We ran DFT-PBEsol on intermetallic Hf2NbTl (No. 63) (remark: without LO-TO splitting) and found that its highest phonon wavenumber at q = 0 (without LO–TO splitting) is 175 cm-1. When chromium trihydride (No. 221) is calculated with DFT-PBEsol, the magnetic moment is 0.49 Bohr magnetons per atom. When a two-dimensional structure of tungsten disulfide (strained +0.5% along both in-plane axes) is calculated with DFT-r2SCAN, the average distance from each atom to its closest neighbor is 2.414 Å, the separation of the outermost nuclei along the surface normal is 3.109 Å, the minimum first-shell coordination distance d_min of S is 2.414 Å and the maximum distance from S to its first-shell neighbors is 2.414 Å. We ran PET-MAD-S 1.6 (machine-learned potential) on intermetallic Pd6AuLi (No. 123) and found that its formation energy is -0.15 eV atom⁻¹. When YCuSTe (No. 166) is calculated with DFT-PBEsol, the harmonic mean of the directional hole effective masses is 0.450 mₑ. When Li4OBr2 (No. 139) (biaxially strained by +2% in the (110) plane, cell otherwise fixed) is calculated with DFT-r2SCAN, the mean biaxial stress (tension positive) is 1.505 GPa. When Pb3Fe2O4Cl2 (No. 139) is calculated with DFT-HSE06, the max. atomic spin moment m_s is 3.793 Bohr magnetons. We ran DFT (LDA) on CsMoTeO6 (P312) (remark: doubtful: it includes the strain energy of another functional's geometry) and found that its formation energy is -1.91 eV atom⁻¹. We ran WC on AuSbTe2 (No. 65) and found that its Θ_D (elastic) is 185.6 K. We ran r2SCAN+rVV10 on C5H5NO3S (No. 14) (pressurized to 4 GPa) and found that its m_e* is 1.67 mₑ. When intermetallic Ni9ZnSn2 (No. 123) is calculated with SevenNet-0 (machine-learned potential), the volume is 12.4 Å^3/atom. We ran rVV10 on C6H20Cl2N2O10 (No. 15) (pressurized to 6 GPa) and found that its m_e* is 1.50 mₑ. We ran DFT-r2SCAN on Ba3Fe2PbO9 (barium iron lead oxide) (No. 164) and found that its formation energy is -2.11 eV atom⁻¹. When PdPt5Ge3 (Amm2) is calculated with DFT-r2SCAN, the volume is 15.4 Å^3/atom. When NaLu2NbO6 (sodium lutetium niobium oxide) (No. 146) (ordered, space group R3, 12% unlike pairs) is calculated with MACE-MPA-0 (machine-learned potential), the volume is 14.1 Å^3/atom. When Ba2ZrBiO6 (barium zirconium bismuth oxide) (No. 14) is calculated with SevenNet-l3i5 (machine-learned potential) (remark: doubtful), the compression modulus is 129 GPa. We ran LAK on ScSbSe3 (No. 11) (+0.8% equibiaxial strain in (001)) and found that its m_e* is 0.75 mₑ. When RhNiCu5 (Cm) is calculated with DFT-r2SCAN, the magnetic moment is 0.07 Bohr magnetons per atom. When bismuth telluride (No. 12) is calculated with rev-vdW-DF2, the DOS near E_F (about ±0.2 eV) is 0.070 states/eV per atom. We ran PET-OMAD-S (machine-learned potential) on intermetallic BaAuGa2 (No. 63) and found that its volume is 23.8 Å^3/atom. When ZrTaNbSb (zirconium tantalum niobium antimonide) (No. 139) is calculated with DFT-PBEsol, the volume is 19.3 Å^3/atom. When Zr2HfS2Se4 (No. 156) (+1.5% equibiaxial strain in (0001)) is calculated with PBEsol0, the lowest photon energy hν with α ≥ 10 μm⁻¹ is 2.700 eV, the reflectance at 589 nm is 27.70 %, the n at 589 nm is 3.222, the imaginary part of the refractive index at 589 nm is 0.000, the n at 193 nm is 2.602 and the imaginary part of the refractive index at 193 nm is 1.782. When Ca2V3O8 (calcium vanadium oxide) (No. 12) (-1.5% equibiaxial strain in (001)) is calculated with DFT-HSE06, the max. atomic spin moment m_s is 0.851 Bohr magnetons, the strain energy E_s is 3.209 meV atom⁻¹ and the mean biaxial stress (tension positive) is -2.921 GPa. We ran DFT-PBEsol on Mn7PdN2 (manganese palladium nitride) (No. 123) (remark: not the ground state; doubtful) and found that its magnetic moment is 0.67 Bohr magnetons per atom.